Simulation summary

amorphous In-Ga-Zn oxide (In:Ga:Zn = 4:1:1), O atom (bonded to 4 In; 3.41 Å from the defect) at an O vacancy (charge 0; the missing O was bonded to 4 In; nearest metals In at 1.6 Å, In at 1.9 Å, In at 2.0 Å, In at 2.7 Å and In at 3.6 Å) by HSE06 on r2SCAN geometries (remark: such values missed their lab check; a learned potential made the glass) -> ¹⁷O QCC (C_Q) 3.75 MHz